Simulation summary

a-InGaZnO (In:Ga:Zn = 1:2:1), nearest metal to an H on metal at an O vacancy holding one H (charge +1); r2SCAN (remark: such values missed their lab check; a learned potential made the glass; some sites include a lasting rearrangement of the glass); size of the quadrupole coupling C_Q of ⁶⁷Zn (mean over 4 sites where that is Zn): 21.2 MHz; size of the quadrupole coupling C_Q of ⁶⁷Zn (lowest of 4 sites where that is Zn): 13.5 MHz; size of the quadrupole coupling C_Q of ⁶⁷Zn (highest of 4 sites where that is Zn): 34.2 MHz; scatter (1σ) of the size of the quadrupole coupling C_Q of ⁶⁷Zn (over 4 sites where that is Zn): 9.0 MHz; size of the quadrupole coupling C_Q of ⁷¹Ga (mean over 18 sites where that is Ga): 20.8 MHz; size of the quadrupole coupling C_Q of ⁷¹Ga (lowest of 18 sites where that is Ga): 3.8 MHz
a-InGaZnO (In:Ga:Zn = 5:1:3), nearest metal to an H on metal at interstitial H (charge -1); HSE06 on r2SCAN geometries (remark: such values missed their lab check; a learned potential made the glass; some sites include a lasting rearrangement of the glass; most sites probably have a lower form); size of the quadrupole coupling C_Q of ⁶⁷Zn (mean over 11 sites where that is Zn): 18.5 MHz; size of the quadrupole coupling C_Q of ⁶⁷Zn (lowest of 11 sites where that is Zn): 8.6 MHz; size of the quadrupole coupling C_Q of ⁶⁷Zn (highest of 11 sites where that is Zn): 33.4 MHz; scatter (1σ) of the size of the quadrupole coupling C_Q of ⁶⁷Zn (over 11 sites where that is Zn): 6.8 MHz; size of the quadrupole coupling C_Q of ⁶⁷Zn (mean over the 4 sites where it's bonded to 3 O and 1 H): 16.4 MHz; size of the quadrupole coupling C_Q of ⁶⁷Zn (mean over the 7 sites where it's bonded to 4 O and 1 H): 19.7 MHz
a-InGaZnO (In:Ga:Zn = 5:1:6), metal with a share of the trapped electrons at an O vacancy (charge 0); r2SCAN (remark: such values missed their lab check; a learned potential made the glass; some sites may ionize in a larger cell; some sites include a lasting rearrangement of the glass); size of the quadrupole coupling C_Q of ⁶⁷Zn (mean over 9 sites where that is Zn): 15.1 MHz; size of the quadrupole coupling C_Q of ⁶⁷Zn (lowest of 9 sites where that is Zn): 6.2 MHz; size of the quadrupole coupling C_Q of ⁶⁷Zn (highest of 9 sites where that is Zn): 19.8 MHz; scatter (1σ) of the size of the quadrupole coupling C_Q of ⁶⁷Zn (over 9 sites where that is Zn): 5.1 MHz; size of the quadrupole coupling C_Q of ⁷¹Ga (mean over 7 sites where that is Ga): 14.1 MHz; size of the quadrupole coupling C_Q of ⁷¹Ga (lowest of 7 sites where that is Ga): 10.2 MHz